[Tersoff (force field)] SiGe in P3m1, +2% biaxial strain in the (0001) plane: lowest optical-branch frequency at the BZ center (negative for an imaginary mode) = 75.39 cm-1
[LDA] Sc2AlBiO6 in R3, (0001) biaxial strain, ε = +2%: average volume per atom = 11.4 Å3/atom
[GGA-PBEsol] Ni2Cu5 in R-3m, (0001) biaxial strain, ε = +1.2%: DOS near E_F (about ±0.2 eV) = 0.542 states/eV per atom
[MACE-MPA-0 (machine-learned potential)] Fe3CoNi8 in Pmmm: lowest optical-branch frequency at the BZ center (negative for an imaginary mode) = 110.7 cm-1
[r²SCAN] Th3Ge2 in P4/mbm, (001) biaxial strain, ε = -0.75% (remark: without LO-TO splitting): highest-frequency Γ mode without LO–TO splitting = 179 cm-1
[HSE06@PBE] 2H delafossite AuAlO2, (0001) biaxial strain, ε = +0.5%: calculated electronic band gap = 1.61 eV
[LDA] ordered W0.6Mo0.4N in P-6m2, +1.6% strain applied along the [11-20] axis: DOS near E_F (about ±0.2 eV) = 0.556 states/eV per atom
[non-SCC DFTB (tight binding)] silicon dioxide (SiO2) in Pna21, +3.6% strain along the [001] axis, no transverse cell relaxation: strain energy = 4.227 meV atom⁻¹, uniaxial stress (tension positive) = 2.699 GPa